Within HSE06, TiWV₂C₄ [C2/m, monoclinic] is found to have a formation energy of -0.52 eV/atom.

Within LAK, KScNb2O6 [I-42m] is found to have a density of states within about 0.2 eV of the Fermi energy of 0.601 states/eV per atom.